| formula | symmetry | system | theory | remark | result |
|---|---|---|---|---|---|
| Sc3InHf2N6 | Pm | neutral Sc-on-Hf antisite (site 1 of 2), 24-atom cell, from the pure elements | DFT (PBEsol) | - | E_f -0.48 eV |
| (1 1 0)-oriented tetragonal Mg₂SeTe surface | I4̄2d | 8.8 Å film | MS-B86bl | doubtful: it includes the strain energy of another functional's geometry | γ_surf 0.35 J m-2 |
| Y3PdZn2 | P4/mmm | - | MACE-MPA-0 (machine-learned potential) | - | lowest ω_opt(Γ) (< 0 if imaginary) 61.30 cm⁻¹ |
| cubic Sc₂Co₆B | Fm3̄m | neutral Co-on-Sc antisite defect, 36-atom cell | HSE06 hybrid DFT | - | N(E) within ~0.4 eV of E_F 0.263 states/eV per atom; spin polarization P close to the Fermi level -51.30 %; net spin magnetisation per cell 32.82 Bohr magnetons; largest on-site spin moment 1.990 Bohr magnetons |